First-principles data

## triclinic Cd3B2O6 in No. 2, neutral cadmium-site vacancy (site 3 of 3), 44-atom cell, from the pure elements
AM05 results
remark: doubtful: it includes the strain energy of another functional's geometry
E_f: 4.92 eV

## hexagonal Hf2CSb in No. 194, neutral hafnium-site vacancy, 32-atom cell, from the pure elements
MS0 results
remark: doubtful: it includes the strain energy of another functional's geometry
E_f: 3.73 eV

## monoclinic Zn3CdMg3O7 in No. 8, neutral oxygen-site vacancy (site 1 of 7), 28-atom cell, from the pure elements
LDA results
remark: doubtful: it includes the strain energy of another functional's geometry
E_f: 4.43 eV

## tetragonal USiS in No. 129, neutral silicon-site vacancy, 24-atom cell, from the pure elements
GGA-PBEsol results
E_f: 2.26 eV

## tetragonal Ir8V in No. 139, neutral vanadium-on-iridium antisite defect (next to 11 Ir and 1 V), 27-atom cell, V-rich
HSE results
remark: doubtful: it includes the strain energy of another functional's geometry
E_f: -1.47 eV

## monoclinic NiCo3Si8 in No. 12, neutral silicon-site vacancy (site 4 of 4), 36-atom cell, from the pure elements
GGA-PBEsol results
E_f: 2.31 eV

## orthorhombic ZnCaBaTe3 in No. 63, neutral tellurium-site vacancy (6-fold site), 36-atom cell, from the pure elements
r2SCAN+D3(BJ)-ATM+SOC results
remark: doubtful: it includes the strain energy of another functional's geometry
E_f: 3.45 eV

## triclinic Sn2CdPbSe4 in No. 2, neutral lead-on-selenium antisite defect (next to 2 Cd, 1 Pb and 3 Sn), 32-atom cell, from the pure elements
HSE results
remark: doubtful: it includes the strain energy of another functional's geometry
E_f: 2.37 eV

## tetragonal Na2K2SSe in No. 99, neutral interstitial hydrogen atom, 24-atom cell, from the pure elements
r2SCAN+D4 results
E_f: 1.82 eV

## monoclinic C3Se2Cl4 in No. 11, neutral chlorine-on-selenium antisite defect, 36-atom cell, from the pure elements
HSE06+D3(BJ) results
remark: doubtful: it includes the strain energy of another functional's geometry
E_f: 0.76 eV

## tetragonal Pt6VTa in No. 123, neutral tantalum-on-platinum antisite defect (next to 8 Pt and 4 V), 32-atom cell, from the pure elements
MACE-MPA-0 (machine-learned potential) results
E_f: -0.68 eV

## tetragonal GaZn2Ir2 in No. 127, neutral iridium-on-gallium antisite defect, 30-atom cell, from the pure elements
MACE-MPA-0 (machine-learned potential) results
E_f: 1.92 eV

## NbRhCo4 in F-43m, neutral N interstitial, 24-atom cell, from the pure elements
PET-OMat-S (machine-learned potential) results
E_f: 0.87 eV

## rhombohedral GaHf2C in No. 160, neutral hafnium-site vacancy (site 2 of 2), 28-atom cell, from the pure elements
LDA results
remark: doubtful: it includes the strain energy of another functional's geometry
E_f: 5.48 eV

## tetragonal Rh2NbTa5 in No. 115, neutral tantalum-site vacancy (site 1 of 2), 32-atom cell, from the pure elements
GGA-PBEsol results
E_f: 3.38 eV

## trigonal Fe2Si3 in No. 164, neutral silicon-on-iron antisite defect, 30-atom cell, Si-rich
rev-vdW-DF2 results
remark: doubtful: it includes the strain energy of another functional's geometry
E_f: 0.83 eV

## rhombohedral Al3AuZr2 in No. 166, neutral gold-site vacancy, 48-atom cell, from the pure elements
HSE results
remark: doubtful: it includes the strain energy of another functional's geometry
E_f: 2.98 eV

## orthorhombic AlZr3S in No. 63, neutral aluminum-on-sulfur antisite defect, 30-atom cell, from the pure elements
r²SCAN results
E_f: 5.06 eV

## trigonal Hf2SSe3 in No. 156, neutral selenium-site vacancy (site 2 of 3), 24-atom cell, from the pure elements
r2SCAN+D3(BJ) results
E_f: 4.17 eV

## tetragonal BiPd9Hf2 in No. 123, neutral hafnium-on-palladium antisite defect (site 2 of 4), 24-atom cell, from the pure elements
PET-OMAD-S (machine-learned potential) results
E_f: 1.65 eV

## orthorhombic ZnTi3O in No. 63, neutral titanium-site vacancy (site 1 of 2), 30-atom cell, from the pure elements
PET-OMat-S (machine-learned potential) results
E_f: 2.09 eV

## orthorhombic Al3Au2IrZrHf2 in No. 38, neutral zirconium-site vacancy, 36-atom cell, from the pure elements
r2SCAN+SOC results
remark: doubtful: it includes the strain energy of another functional's geometry
E_f: 3.81 eV

## trigonal TcRb2F6 in No. 164, neutral interstitial lithium atom, 27-atom cell, from the pure elements
r²SCAN results
E_f: -2.41 eV

## monoclinic W3Si5C8 in No. 6, neutral carbon-site vacancy (site 8 of 8), 64-atom cell, from the pure elements
PET-OMAD-S (machine-learned potential) results
E_f: 1.04 eV

## trigonal SnSrF6 in No. 149, neutral fluorine-site vacancy, 24-atom cell, from the pure elements
SevenNet-l3i5 (machine-learned potential) results
E_f: 4.54 eV

## In8Se7S in P3m1, neutral F interstitial, 48-atom cell, from the pure elements
GAM results
remark: doubtful: it includes the strain energy of another functional's geometry
E_f: -2.48 eV

## CrPSe4 in P-1, neutral Se vacancy (site 2 of 4), 36-atom cell, from the pure elements
r²SCAN results
remark: doubtful: it includes the strain energy of another functional's geometry
E_f: 0.89 eV

## monoclinic Y8P3S4 in No. 12, neutral phosphorus-site vacancy (site 1 of 2), 30-atom cell, from the pure elements
HSE results
remark: doubtful: it includes the strain energy of another functional's geometry
E_f: 4.16 eV

## tetragonal Rh2IrV in No. 123, neutral interstitial carbon atom, 32-atom cell, from the pure elements
GGA-PBEsol results
E_f: 1.18 eV

## hexagonal Cu2Pt3Ba in No. 191, neutral copper-on-platinum antisite defect, 36-atom cell, from the pure elements
r²SCAN results
E_f: 0.74 eV

## Fe2CoNi3 in Cmmm, neutral Co vacancy, 36-atom cell, from the pure elements
HSE results
remark: doubtful: it includes the strain energy of another functional's geometry
E_f: 2.01 eV

## tetragonal ZnIr2Sc3 in No. 123, neutral iridium-on-scandium antisite defect (14-fold site), 24-atom cell, from the pure elements
HSE results
remark: doubtful: it includes the strain energy of another functional's geometry
E_f: 1.74 eV